With HSE06, we obtain for a Ba dopant on a Hf site next to a Ta dopant on a Hf site in monoclinic hafnia (net spin moment: 1 μB for charge +2, 0 μB for charge +1) (remark: the host also self-traps holes; such energies were too low in their lab check) a vertical absorption energy for exciting a valence band electron to the defect at charge +2 of 2.06 eV.
With r2SCAN, we obtain for a Cd dopant on a Ga site in β-gallium(III) oxide (6-fold O-coordinated Ga site, mean distance 2.00 Å, total magnetic moment 2 μB for q = +1 and 1 μB for q = 0) (remark: the host also self-traps holes; such energies were too low in their lab check) a vertical absorption energy for exciting a valence band electron to the defect at charge +1 of 0.56 eV.